Relaxed structures from a DFT study of Be on Ga's site at the Ga core of the Frank partial of vacancy type in GaAs (F-43m)

They can include metastable forms and reference structures, such as a clean host or a free molecule. Learned potentials proposed many of the starting structures, and made any amorphous part.

The defect in the dipole's cell (As308BeGa307, charge -1), relaxed in r2SCAN:
616
Lattice="21.3215 -21.2769 -1.8854 20.0624 21.2769 1.9412 0 0 16.0337" pbc="T T T"
As 23.969 -11.875 0.05
Ga 26.289 -11.039 0.029
As 26.296 -8.582 0.033
Ga 28.546 -7.612 0.014
As 33.076 -7.444 0.039
Ga 7.863 -6.64 0.043
As 28.533 -5.204 0.026
Ga 24.017 -4.542 0.041
As 7.913 -4.17 0.032
Ga 10.277 -3.615 -0.032
Ga 3.344 -2.957 0.03
As 24.112 -2.108 0.039
Ga 29.581 -1.712 0.039
Ga 26.382 -1.231 0.027
As 3.492 -0.472 0.042
As 19.1 -18.351 0.091
Ga 21.483 -17.584 0.093
As 21.579 -15.119 0.072
Ga 23.936 -14.338 0.06
Ga 16.944 -14.101 0.077
As 17.001 -11.635 0.07
Ga 19.346 -10.948 0.065
Ga 12.429 -10.402 0.077
As 19.381 -8.497 0.062
As 12.445 -7.947 0.089
Ga 21.704 -7.753 0.052
Ga 14.814 -7.389 0.059
Ga 35.268 -6.204 0.059
As 21.714 -5.307 0.053
As 14.849 -4.957 0.061
Ga 17.195 -4.327 0.067
Ga 30.599 -3.9 0.081
Ga 37.573 -2.87 0.069
As 17.25 -1.908 0.089
Ga 19.565 -1.172 0.068
Ga 12.704 -0.593 0.094
As 37.694 -0.364 0.052
Ga 35.333 0.495 0.091
As 35.206 -3.696 0.172
Ga 14.958 2.119 0.216
As 12.603 1.738 0.869
Ga 9.472 7.575 1.787
As 7.358 6.186 1.938
As 14.092 7.657 1.924
As 9.535 10.031 1.876
Ga 11.685 11.351 1.914
Ga 27.457 -14.286 2.035
As 27.477 -11.785 2.04
Ga 29.691 -10.611 2.014
As 29.779 -8.151 2.031
Ga 25.155 -7.766 2.039
Ga 31.904 -6.724 2.04
As 25.159 -5.316 2.042
Ga 27.421 -4.389 2.026
As 32.01 -4.233 2.04
As 4.5 -3.835 2.032
Ga 6.889 -3.166 2.034
Be 34.075 -3.021 2.046
As 27.738 -1.959 2.03
Ga 23.004 -1.25 2.048
As 7.17 -0.651 2.023
As 34.067 -0.428 2.04
Ga 4.807 0.317 2.021
Ga 31.951 0.953 2.029
As 22.995 1.178 2.044
Ga 25.306 1.949 2.032
As 4.965 2.819 2.01
As 32.162 3.459 2.021
Ga 7.372 3.61 2.017
Ga 34.54 4.032 2.023
As 25.305 4.358 2.023
As 18.539 4.525 2.043
Ga 27.652 4.923 2.02
Ga 20.828 5.304 2.026
As 34.65 6.521 2.012
As 27.726 7.358 2.005
As 20.846 7.743 1.992
Ga 30.105 7.861 2.007
Ga 23.16 8.48 1.996
Ga 16.337 8.589 1.962
As 30.124 10.32 1.999
As 23.187 10.924 1.982
As 16.304 11.03 1.951
Ga 25.526 11.604 1.988
Ga 18.609 11.87 1.964
As 25.561 14.052 1.978
As 18.631 14.324 1.955
Ga 20.969 15.104 1.966
As 21.036 17.564 1.96
As 22.675 -18.409 2.101
Ga 17.927 -17.497 2.091
As 25.116 -15.147 2.067
As 18.06 -15.015 2.079
Ga 20.419 -14.279 2.077
As 20.478 -11.814 2.067
As 13.546 -11.334 2.071
Ga 22.815 -11.045 2.056
Ga 15.899 -10.716 2.074
As 22.843 -8.586 2.053
As 15.923 -8.264 2.074
As 8.958 -7.566 2.055
Ga 18.271 -7.621 2.067
Ga 11.308 -6.962 2.064
As 18.298 -5.184 2.071
As 11.324 -4.478 2.07
Ga 20.613 -4.453 2.06
Ga 13.733 -4.113 2.067
As 20.695 -2.016 2.062
As 13.709 -1.718 2.075
Ga 16.087 -1.074 2.081
Ga 38.935 0.44 2.051
As 16.259 1.317 2.092
Ga 18.526 2.095 2.062
Ga 13.995 5.264 2.127
As 11.57 4.748 2.536
As 12.746 1.5 3.386
As 10.849 6.886 3.662
As 35.207 -3.698 3.927
Ga 12.896 8.286 3.905
As 12.89 10.716 3.923
As 15.138 14.257 3.943
As 17.487 17.6 3.948
As 19.961 20.873 3.948
Ga 26.276 -11.038 4.044
As 26.287 -8.579 4.045
As 12.448 -7.935 4.045
Ga 28.522 -7.58 4.02
As 33.081 -7.457 4.034
Ga 35.27 -6.205 4.048
As 28.52 -5.182 4.033
Ga 24.021 -4.544 4.048
Ga 30.598 -3.897 3.995
Ga 3.344 -2.96 4.028
Ga 37.572 -2.869 4.048
Ga 29.58 -1.71 4.012
Ga 26.385 -1.237 4.04
As 3.497 -0.476 4
As 37.693 -0.363 4.05
Ga 1.153 0.393 3.994
As 30.551 0.499 4.025
Ga 35.332 0.496 3.989
As 26.407 1.146 4.045
Ga 21.867 2.017 4.049
Ga 15.043 2.113 4.028
As 8.553 2.615 4.045
As 35.612 3.038 4.026
Ga 3.743 3.651 3.995
As 28.741 4.113 4.042
As 21.917 4.452 4.037
Ga 31.131 4.469 4.032
Ga 24.225 5.19 4.042
Ga 17.433 5.349 4.046
As 31.212 6.932 4.016
Ga 33.575 7.481 4.019
As 24.273 7.621 4.001
As 17.438 7.782 3.987
Ga 26.613 8.274 3.987
Ga 19.735 8.588 3.998
As 26.642 10.709 3.986
As 19.746 11.036 3.975
Ga 29.016 11.25 4
Ga 15.128 11.786 3.952
Ga 22.072 11.797 3.983
As 22.116 14.254 3.972
Ga 24.469 14.969 3.983
Ga 17.453 15.134 3.956
Ga 19.852 18.395 3.957
As 19.1 -18.348 4.099
Ga 21.485 -17.587 4.105
As 21.578 -15.122 4.084
Ga 23.933 -14.342 4.074
Ga 16.942 -14.109 4.081
As 23.961 -11.877 4.063
As 17 -11.642 4.075
Ga 19.346 -10.95 4.072
Ga 12.436 -10.391 4.06
As 19.382 -8.499 4.069
Ga 21.706 -7.755 4.059
Ga 14.813 -7.369 4.084
Ga 7.856 -6.636 4.059
As 21.717 -5.309 4.061
As 14.84 -4.932 4.094
Ga 17.191 -4.324 4.076
As 7.898 -4.162 4.063
As 24.114 -2.111 4.053
As 17.249 -1.904 4.066
Ga 19.564 -1.166 4.056
Ga 12.709 -0.785 4.135
Ga 8.244 0.113 4.147
As 19.566 1.265 4.091
As 15.171 4.506 4.087
Ga 10.267 -3.64 4.176
Ga 11.028 3.094 4.251
As 10.352 -1.221 4.816
Ga 28.628 1.818 4.793
Ga 9.556 7.335 5.786
As 9.6 9.881 5.83
As 7.347 6.149 5.901
As 13.993 7.527 5.938
Ga 11.686 11.329 5.922
Ga 27.491 -14.309 6.047
As 27.489 -11.804 6.036
Ga 29.717 -10.663 5.956
As 29.777 -8.188 6.001
Ga 31.898 -6.776 6.029
Ga 27.427 -4.379 6.039
As 31.892 -4.268 6.037
As 4.465 -3.849 6.041
Ga 34.091 -2.97 5.998
As 27.759 -1.952 6.043
As 34.134 -0.343 6.036
Ga 4.66 0.338 6.03
Ga 38.944 0.444 6.049
Ga 31.943 0.857 6.032
Ga 25.231 1.909 6.038
As 4.948 2.821 5.999
As 32.155 3.406 6.029
Ga 7.372 3.602 6.017
Ga 34.528 4.014 6.027
As 25.346 4.339 6.028
Ga 27.676 5.057 6.023
Ga 20.811 5.293 6.042
As 34.648 6.507 6.025
As 27.712 7.456 6.012
As 20.858 7.735 5.998
Ga 30.108 7.88 6.013
Ga 16.248 8.521 5.98
Ga 23.17 8.481 6.003
As 30.132 10.335 6.007
As 23.188 10.922 5.989
As 16.279 10.983 5.96
Ga 25.532 11.585 5.996
Ga 18.588 11.847 5.975
As 25.56 14.039 5.99
As 18.621 14.308 5.963
Ga 20.961 15.096 5.972
As 21.034 17.558 5.961
As 22.686 -18.408 6.113
Ga 17.93 -17.494 6.1
As 25.134 -15.149 6.075
As 18.057 -15.012 6.089
Ga 20.416 -14.278 6.085
As 20.477 -11.813 6.077
As 13.536 -11.316 6.077
Ga 22.811 -11.042 6.067
Ga 15.897 -10.73 6.079
As 22.843 -8.583 6.064
As 15.925 -8.284 6.076
Ga 25.154 -7.761 6.05
As 8.972 -7.573 6.061
Ga 18.269 -7.627 6.075
Ga 11.357 -7.09 6.077
As 25.163 -5.31 6.051
As 18.294 -5.192 6.077
As 11.41 -4.662 6.084
Ga 20.608 -4.459 6.065
Ga 13.746 -4.01 6.101
Ga 6.831 -3.167 6.064
As 20.666 -2.025 6.067
As 13.857 -1.566 6.142
Ga 22.98 -1.261 6.054
Ga 16.207 -1.032 6.088
As 6.921 -0.636 6.084
As 22.95 1.167 6.05
As 16.06 1.371 6.134
Ga 18.393 2.11 6.08
As 18.51 4.537 6.07
Ga 13.898 5.079 6.074
As 12.108 3.434 6.385
As 10.382 -1.185 7.342
Ga 28.621 1.824 7.267
As 10.703 6.866 7.842
Ga 12.83 8.209 7.935
As 12.872 10.668 7.932
As 15.132 14.255 7.938
As 17.482 17.602 7.939
Ga 26.288 -11.04 8.044
As 26.294 -8.582 8.049
Ga 28.544 -7.616 8.021
As 33.07 -7.452 8.045
As 28.518 -5.208 8.038
As 7.913 -4.17 8.049
Ga 30.566 -3.887 8.044
Ga 10.277 -3.615 7.985
Ga 3.343 -2.957 8.045
Ga 29.555 -1.703 8.048
Ga 26.378 -1.232 8.034
Ga 8.331 0.21 7.963
Ga 1.151 0.395 8.033
As 30.541 0.497 8.035
As 26.406 1.15 8.032
As 8.584 2.824 8.045
As 35.614 3.041 8.037
Ga 3.763 3.651 8.004
As 28.739 4.119 8.011
As 21.925 4.45 8.04
Ga 31.129 4.476 8.016
Ga 24.23 5.189 8.015
As 31.211 6.937 8.018
Ga 33.571 7.493 8.023
As 24.271 7.62 8.013
As 17.446 7.782 7.981
Ga 26.611 8.271 8.033
Ga 19.741 8.585 7.992
As 26.638 10.705 8.012
As 19.747 11.032 7.98
Ga 29.01 11.247 8.01
Ga 15.106 11.771 7.952
Ga 22.071 11.793 7.99
As 22.107 14.247 7.98
Ga 24.456 14.958 7.987
Ga 17.452 15.132 7.962
Ga 19.857 18.399 7.959
As 19.985 20.878 7.954
As 19.101 -18.346 8.107
Ga 21.486 -17.583 8.11
As 21.58 -15.118 8.089
Ga 23.936 -14.338 8.076
Ga 16.944 -14.104 8.093
As 23.969 -11.875 8.066
As 17 -11.637 8.087
Ga 19.346 -10.949 8.081
Ga 12.43 -10.404 8.094
As 19.381 -8.498 8.079
As 12.446 -7.947 8.106
Ga 21.704 -7.753 8.069
Ga 14.814 -7.389 8.076
Ga 7.863 -6.64 8.06
Ga 35.276 -6.256 8.063
As 21.715 -5.308 8.069
As 14.849 -4.957 8.078
Ga 24.018 -4.544 8.055
Ga 17.195 -4.327 8.084
As 35.273 -3.732 8.05
Ga 37.631 -2.858 8.066
As 24.109 -2.11 8.055
As 17.249 -1.908 8.106
Ga 19.565 -1.172 8.085
Ga 12.704 -0.593 8.111
As 3.491 -0.472 8.058
As 37.707 -0.359 8.064
Ga 35.354 0.505 8.05
As 19.572 1.259 8.053
Ga 21.871 2.015 8.056
As 15.112 4.522 8.117
Ga 17.388 5.352 8.079
Ga 14.958 2.119 8.233
Ga 10.729 4.361 8.159
As 12.603 1.738 8.887
Ga 9.472 7.572 9.803
As 14.092 7.658 9.94
As 9.533 10.029 9.891
Ga 11.686 11.34 9.927
Ga 29.688 -10.621 10.031
As 29.764 -8.16 10.047
Ga 27.418 -4.387 10.043
As 4.498 -3.834 10.049
As 27.734 -1.957 10.046
As 7.169 -0.651 10.04
Ga 4.806 0.317 10.037
Ga 31.879 0.987 10.046
Ga 25.306 1.948 10.049
As 4.965 2.819 10.027
As 32.157 3.473 10.038
Ga 7.372 3.609 10.034
Ga 34.542 4.026 10.04
As 25.305 4.357 10.04
Ga 27.651 4.922 10.037
Ga 20.828 5.304 10.043
As 7.358 6.185 9.955
As 34.65 6.516 10.029
As 27.726 7.358 10.021
As 20.846 7.743 10.009
Ga 30.105 7.862 10.024
Ga 23.16 8.48 10.013
Ga 16.336 8.59 9.978
As 30.124 10.321 10.016
As 23.186 10.923 9.999
As 16.303 11.031 9.963
Ga 25.526 11.604 10.005
Ga 18.609 11.869 9.98
As 25.561 14.052 9.994
As 18.632 14.324 9.969
Ga 20.97 15.105 9.982
As 21.034 17.565 9.971
As 22.674 -18.409 10.12
Ga 17.933 -17.495 10.112
As 25.115 -15.148 10.084
As 18.06 -15.014 10.098
Ga 20.42 -14.279 10.095
Ga 27.457 -14.289 10.051
As 20.479 -11.814 10.085
As 27.474 -11.788 10.056
As 13.546 -11.336 10.088
Ga 22.815 -11.045 10.073
Ga 15.899 -10.716 10.091
As 22.843 -8.586 10.07
As 15.923 -8.265 10.091
Ga 25.155 -7.766 10.056
As 8.958 -7.566 10.072
Ga 18.271 -7.622 10.084
Ga 11.308 -6.962 10.081
Ga 31.899 -6.783 10.056
As 25.157 -5.316 10.058
As 18.299 -5.185 10.088
As 11.324 -4.478 10.086
Ga 20.615 -4.453 10.076
As 31.892 -4.275 10.057
Ga 13.733 -4.113 10.083
Ga 6.888 -3.166 10.05
Ga 34.06 -2.939 10.063
As 20.694 -2.016 10.078
As 13.709 -1.718 10.092
Ga 23.003 -1.251 10.064
Ga 16.087 -1.074 10.098
As 34.07 -0.308 10.057
Ga 38.942 0.449 10.068
As 22.996 1.177 10.061
As 16.259 1.317 10.109
Ga 18.527 2.095 10.079
As 18.539 4.525 10.06
Ga 13.995 5.265 10.143
As 11.57 4.748 10.553
As 12.746 1.5 11.403
As 10.848 6.885 11.679
Ga 12.896 8.283 11.922
As 12.89 10.715 11.94
Ga 28.52 -7.583 12.046
Ga 3.344 -2.96 12.047
Ga 29.554 -1.7 12.037
As 3.496 -0.476 12.018
Ga 1.153 0.394 12.015
Ga 15.043 2.114 12.044
Ga 3.743 3.651 12.013
As 31.211 6.935 12.034
Ga 33.575 7.478 12.037
As 24.273 7.621 12.018
As 17.437 7.784 12.003
Ga 26.613 8.274 12.005
Ga 19.734 8.588 12.015
As 26.642 10.709 12.003
As 19.746 11.036 11.992
Ga 29.016 11.249 12.017
Ga 15.129 11.777 11.969
Ga 22.072 11.798 12
As 15.144 14.253 11.96
As 22.116 14.255 11.989
Ga 24.469 14.969 12
Ga 17.462 15.13 11.973
As 17.495 17.598 11.965
Ga 19.862 18.396 11.974
As 19.964 20.875 11.965
As 19.1 -18.348 12.121
Ga 21.485 -17.587 12.125
As 21.577 -15.122 12.102
Ga 23.933 -14.343 12.092
Ga 16.942 -14.109 12.1
As 23.961 -11.877 12.08
As 17.001 -11.642 12.092
Ga 19.346 -10.95 12.089
Ga 26.276 -11.039 12.062
Ga 12.436 -10.391 12.076
As 26.285 -8.58 12.064
As 19.382 -8.499 12.086
As 12.448 -7.935 12.061
Ga 21.706 -7.755 12.077
As 33.075 -7.465 12.062
Ga 14.813 -7.369 12.101
Ga 7.856 -6.636 12.076
Ga 35.277 -6.258 12.079
As 21.718 -5.31 12.078
As 28.504 -5.185 12.054
As 14.84 -4.932 12.11
Ga 24.022 -4.546 12.068
Ga 17.192 -4.324 12.093
As 7.898 -4.162 12.079
Ga 30.564 -3.884 12.065
As 35.273 -3.733 12.082
Ga 37.63 -2.857 12.085
As 24.111 -2.112 12.071
As 17.25 -1.904 12.083
Ga 19.564 -1.166 12.073
Ga 26.381 -1.237 12.066
As 37.706 -0.358 12.071
As 30.542 0.498 12.058
Ga 35.353 0.508 12.064
As 26.406 1.146 12.064
As 19.566 1.265 12.108
Ga 21.867 2.017 12.066
As 8.553 2.615 12.062
As 35.614 3.044 12.05
As 28.739 4.113 12.061
As 15.171 4.507 12.104
As 21.918 4.452 12.054
Ga 31.128 4.474 12.057
Ga 24.225 5.19 12.06
Ga 17.432 5.351 12.063
Ga 10.266 -3.64 12.193
Ga 12.709 -0.785 12.152
Ga 8.244 0.113 12.164
Ga 11.028 3.094 12.268
As 10.352 -1.221 12.832
Ga 28.621 1.822 12.822
Ga 9.557 7.332 13.804
As 9.598 9.878 13.849
As 7.346 6.148 13.918
Ga 11.687 11.318 13.943
Ga 29.717 -10.663 13.976
As 29.777 -8.188 14.023
Ga 4.66 0.338 14.047
As 4.948 2.821 14.016
As 32.155 3.406 14.047
Ga 7.372 3.601 14.034
As 25.346 4.339 14.046
Ga 27.677 5.057 14.044
As 34.648 6.507 14.044
As 13.992 7.527 13.956
As 27.712 7.456 14.029
As 20.858 7.735 14.015
Ga 30.109 7.88 14.033
Ga 16.248 8.522 13.998
Ga 23.17 8.481 14.02
As 30.132 10.335 14.024
As 23.188 10.922 14.006
As 16.278 10.985 13.982
Ga 25.532 11.585 14.013
Ga 18.588 11.846 13.992
As 25.56 14.039 14.007
As 18.622 14.308 13.982
Ga 20.963 15.097 13.99
As 21.032 17.559 13.983
As 22.686 -18.408 14.132
Ga 17.925 -17.496 14.122
As 25.134 -15.149 14.092
As 18.057 -15.013 14.107
Ga 20.415 -14.278 14.103
Ga 27.491 -14.309 14.065
As 20.477 -11.813 14.094
As 27.489 -11.804 14.053
As 13.536 -11.314 14.094
Ga 22.811 -11.042 14.084
Ga 15.897 -10.729 14.096
As 22.843 -8.583 14.081
As 15.925 -8.283 14.093
Ga 25.154 -7.76 14.07
As 8.972 -7.573 14.078
Ga 18.269 -7.626 14.091
Ga 11.357 -7.09 14.094
Ga 31.898 -6.775 14.064
As 25.163 -5.31 14.073
As 18.294 -5.191 14.094
As 11.41 -4.662 14.1
Ga 20.609 -4.459 14.082
Ga 27.427 -4.379 14.069
As 31.892 -4.267 14.071
Ga 13.746 -4.01 14.117
As 4.465 -3.849 14.059
Ga 6.831 -3.167 14.081
Ga 34.092 -2.97 14.127
As 20.666 -2.025 14.084
As 27.759 -1.952 14.065
Ga 22.98 -1.261 14.073
Ga 16.207 -1.032 14.104
As 6.921 -0.636 14.101
As 34.134 -0.343 14.078
Ga 38.944 0.445 14.086
Ga 31.944 0.857 14.063
As 22.95 1.167 14.068
Ga 25.231 1.909 14.058
Ga 18.393 2.111 14.096
Ga 34.528 4.015 14.058
As 18.51 4.537 14.086
Ga 13.898 5.08 14.091
Ga 20.811 5.293 14.059
As 13.857 -1.566 14.159
As 16.06 1.371 14.15
As 12.108 3.435 14.402
Ga 28.628 1.819 15.296
As 10.382 -1.185 15.359
As 10.703 6.866 15.86
Ga 8.331 0.21 15.98
Ga 3.763 3.651 16.022
As 28.741 4.119 16.03
Ga 31.132 4.471 16.04
Ga 24.23 5.189 16.033
As 31.212 6.934 16.036
Ga 33.571 7.495 16.041
As 24.271 7.62 16.03
As 17.446 7.782 15.999
Ga 12.83 8.208 15.954
Ga 19.741 8.585 16.009
As 12.872 10.668 15.955
As 26.638 10.705 16.029
As 19.747 11.032 15.998
Ga 29.01 11.247 16.027
Ga 15.106 11.771 15.978
Ga 22.071 11.793 16.007
As 22.107 14.247 15.997
As 15.131 14.255 15.981
Ga 24.456 14.958 16.004
Ga 17.452 15.132 15.981
As 17.482 17.602 15.988
Ga 19.857 18.399 15.987
As 19.985 20.878 15.975
Ga 1.151 0.394 16.053
As 30.55 0.498 16.068
As 26.408 1.151 16.051
As 19.572 1.259 16.07
Ga 21.87 2.015 16.073
As 8.584 2.824 16.062
As 35.612 3.035 16.061
As 21.925 4.45 16.057
As 15.112 4.522 16.134
Ga 17.388 5.352 16.096
Ga 26.611 8.271 16.05
Ga 10.729 4.362 16.177
